Y3Rh [Pnma], (100) surface, 3.5 Å film
functional: PBEsol
surface energy: 1.35 J/m²

tetragonal RbMnP (101) surface [P4/nmm, no. 129], 14.5 Å film
functional: LDA
remark: doubtful
spin polarisation near the Fermi level: -39.24 %

monoclinic Sr3Pd2As3 [P21/m, no. 11]
functional: r2SCAN
density of states within about 0.4 eV of the Fermi level: 0.349 states/eV per atom

tetragonal ScZrRuAg (110) surface [P4mm, no. 99], 4.5 Å film
functional: PBEsol
calculated band gap: 0.00 eV

tetragonal LaRhSn3 [I4mm, no. 107], neutral B in an interstitial position (B_{i}), 25-atom cell
functional: optB88-vdW
density of states within about 0.4 eV of the Fermi level: 0.403 states/eV per atom

tetragonal Tl4InBr5 [I4/m, no. 87]
functional: HISS+SOC
calculated smallest direct gap: 2.563 eV

triclinic Cd5ZnS2Te4 [P1, no. 1], neutral O in an interstitial position (O_{i}), 24-atom cell
functional: HSE06
largest shift of a host atom: 0.464 Å

tetragonal Zr2FeIn (110) surface [P4/mmm, no. 123], 4.4 Å film
functional: MACE-MPA-0 (machine-learned potential)
surface energy: 1.34 J/m²

cubic KAt [Fm-3m, no. 225]
functional: r2SCAN
energy of formation: -1.73 eV per atom

rhombohedral Co3Ga4 (0001) surface [R-3m, no. 166], 19.2 Å film
functional: r2SCAN
surface energy: 1.51 J/m²

monoclinic In5AlP4As2 [Pm, no. 6], Te atom occupying a P lattice site (Te_{P}) (site 3 of 4), 1 in 16
functional: PET-OMat-S+D3(BJ) (machine-learned potential)
substitution energy: 0.10 eV

monoclinic Ti3Ir2CoInGaAl [Pm, no. 6]
functional: r2SCAN
remark: doubtful: it includes the strain energy of another functional's geometry
energy of mixing from Ti3Ir2CoGa2Al and Ti3Ir2CoIn2Al in the Amm2 structure: 1.127 meV/atom